Computed values

Task: estimate the r2SCAN+rVV10 on rescaled rev-vdW-DF2 geometries result for inward diffusion of B at the Mo(110) surface (1.8 B atoms/nm², from its most stable site on the surface to that up to 2.15 Å deep) (remark: not checked against measurements).
Answer: overall classical barrier height (ZPE excluded) 1.24 eV

Q: What does r2SCAN-D4//ωB97X-D3(BJ) give for the MoHF3 + F channel of gas-phase MoHF4 dissociation (remark: not checked against measurements)?
A: The BDE(0 K) is 4.11 eV.

Q: What does scalar-relativistic r2SCAN give for a free pair of neutral cesium and tungsten atoms (lowest electronic state found, positive if the W end is positive)?
A: The dipole moment μ at an interatomic distance of 0.9 Å is -5.41 D, the dipole moment μ at an interatomic distance of 1 Å is -4.26 D, the dipole moment μ at an interatomic distance of 1.1 Å is -2.92 D, the dipole moment μ at an interatomic distance of 1.2 Å is -1.73 D, the dipole moment μ at an interatomic distance of 1.3 Å is -1.07 D and the dipole moment μ at an interatomic distance of 1.4 Å is -0.63 D.

Task: estimate the transition-state theory on rev-vdW-DF2//r2SCAN+rVV10 result for the reaction O-H* + Hf(OiPr)4 → O-Hf(OiPr)3* + iPrOH (Hf(OiPr)4 = tetraisopropoxohafnium) on a-Ta2O5 with a surface OH coverage of 4.7 per nm² (1.27 nm² cell, gas at 10 Pa) (remark: this method missed its lab check on sticking probabilities; an upper limit; no saddle was found; one patch of a glass that a learned potential made; the path is probably at a poor site; the slab has a lower form).
Answer: log10 of the reactive sticking coefficient at 250 °C 0.0

Q: What does PBEsol on r2SCAN geometries give for the (111) CTB in indium phosphide in F-43m, cubic (a rotation twin, under 2% tensile biaxial strain in the plane)?
A: The −eΔφ across the fault, going toward the cation face (φ = electrostatic potential) is 0.022 eV.

Q: What does PBEsol on HSE06 geometries give for nitrogen replacing oxygen (N_{O}) in α-quartz silica in P3221, trigonal (charge 0, spin 1/2, about C1 symmetry, nucleus: Si with 3 O at 1.61 to 1.62 Å and 1 N at 1.70 Å, 1.7 Å from the atom with the most spin, mean of 2 alike) (remark: the isotropic part lacks core polarization)?
A: The isotropic ²⁹Si hyperfine parameter A_iso is 34.7 MHz and the ²⁹Si anisotropic hyperfine parameter b (with A∥ = a + 2b) is -0.67 MHz.

Task: estimate the HSE06 ΔSCF on r2SCAN geometries result for an O atom (neighbours Ga at 1.97 Å (which has 3 O), Zn at 2.01 Å (4 O), In at 2.15 Å (4 O), In at 2.32 Å (6 O); 2.5 Å from the defect) at an O vacancy (charge 0; the missing O was bonded to 1 In, 1 Ga and 1 Zn; nearest metals Ga at 1.5 Å, Zn at 1.6 Å, In at 2.2 Å, Zn at 3.3 Å and Zn at 3.4 Å) in amorphous multicomponent oxide with In, Ga and Zn cations in a mole ratio of 2:1:2 (remark: not checked against measurements; a learned potential made the glass).
Answer: O 1s BE shift vs. mean O BE of the defect-free film 0.13 eV

Task: estimate the r2SCAN + spin-orbit coupling result for YRu2Si2 in I4/mmm (remark: not checked against measurements).
Answer: squared Drude plasma frequency (ħω_p)² along a 17.7 eV² and squared Drude plasma frequency (ħω_p)² along c 29.8 eV²

Task: estimate the r2SCAN+rVV10 result for Ga2Cl6 adsorbed on bare Cu(111) (coverage 1.14 per nm², intact) (remark: partly dissociated, with a bond stretched by over 18%; at best metastable, as a reacted form is lower in r2SCAN+rVV10).
Answer: Q_Bader(adsorbate), net -0.88 e and ΔΦ_ads 0.37 eV

Q: What does HSE06 (partly with r2SCAN force constants) + T-matrix and Boltzmann transport give for boron at an interstitial site (B_{i}) in wurtzite gallium nitride (charge +3, no free-carrier scattering, 1e20 defects/cm³, averaged over directions) (remark: the same calculation in r2SCAN missed its lab check on dopants that give free carriers; the defect's scattering is probably a little low; from a small supercell, whose images affect the defect strongly)?
A: The κL reduction at 300 K is 71 % and the increase in thermal resistivity at 300 K is 10 m K/kW.

Q: What does r2SCAN+rVV10//rev-vdW-DF2 give for the reaction PtCl2(CO)2(g) + 2 SiH3N(CH3)2(g) → PtSi(s) + 2 CH3NCH2(g) + SiCl2(g) + 2 CO(g) + 4 H2(g) (remark: this method missed its lab check, putting depositions too far uphill)?
A: The electronic energy change of the reaction, ΔE is 2.99 eV, the reaction free energy at 200 °C with each gas at 1 bar is -1.36 eV, the reaction free energy at 300 °C with each gas at 1 bar is -2.13 eV and the reaction free energy at 400 °C with each gas at 1 bar is -2.91 eV.

Task: estimate the rev-vdW-DF2 result for the reaction HiPr-amd* → iPr-amd* + H* on Al/Co-terminated CoAl(110) (HiPr-amd: N,N'-diisopropylacetamidine, iPr-amd: N,N'-diisopropylacetamidinate) (remark: this method missed its lab check; the program warned about an electronic state).
Answer: forward activation barrier from the adsorbed reactant 0.66 eV

Task: estimate the HSE06 hybrid DFT result for B on Si's site next to N on Si's site in diamond cubic Si in Fd-3m (charge -1, spin 1/2, about C3v symmetry, nucleus: Si with 4 Si at 2.36 to 2.39 Å, 8.16 Å from the atom with the most spin, mean of 6 alike) (remark: sensitive to the k-mesh; rough, as it's sensitive to the k-mesh; the isotropic part lacks core polarization).
Answer: ²⁹Si A-tensor principal component of least magnitude -4.79 MHz, intermediate-magnitude principal value of the ²⁹Si hyperfine tensor -4.85 MHz and ²⁹Si A-tensor eigenvalue of greatest magnitude -5.08 MHz

Task: estimate the r2SCAN-D4/SMD//B3LYP-D4 result for the aqueous cleavage of the Si-N bond of SiH(OH)2-NHSiH3 (a cluster model of silicon nitride) by HF with H3O⁺ (3 further explicit waters, etchant at 1 mol/L, its parts already together, associative path) (remark: this method missed its lab check).
Answer: ΔG(separated reactants → reactant complex) at 25 °C 17.7 kJ mol⁻¹, Gibbs energy of activation for TS1 measured from the separated reactants (Si-F formation and H transfer, 25 °C) 26.8 kJ mol⁻¹, ΔG(INT) vs. separated reactants (adduct, 25 °C) -27.0 kJ mol⁻¹, Gibbs energy of the Si–N cleavage transition state (TS2) at 25 °C measured from the reactants at infinite separation -19.8 kJ mol⁻¹ and relative free energy of the product complex (PC) at 25 °C, with the sum of the isolated reactants set to zero -63.9 kJ mol⁻¹

Q: What does r2SCAN meta-GGA give for O vacancy near the amorphous Al2O3/amorphous InGaZn4O7 interface (1.3 Å into the amorphous Al2O3 from interface 2, at a site bonded to 2 Al + 1 In) (remark: one site in one model; shallow levels aren't counted; includes a wider rearrangement of the stack; a lower structure may be missing)?
A: The Fermi-level-independent charge state in the band gap of amorphous InGaZn4O7 is 2 e.

Q: What does HSE06-D3(BJ)//r2SCAN+rVV10 give for the reaction SiH4(g) → SiH3* + H* (dissociative adsorption) at the two atoms of one dimer (bare Si and bare Si) on clean Ge(001)-2x1, Si top layer (2.56 nm² cell) (remark: r2SCAN+rVV10 missed its lab check on barriers)?
A: The Ea from the adsorbed state is 0.21 eV, the ΔE‡ measured from the infinitely separated reactants is -0.25 eV, the ΔE‡_rev is 2.02 eV and the overall activation energy, largest rise from any state to a later one is 0.21 eV.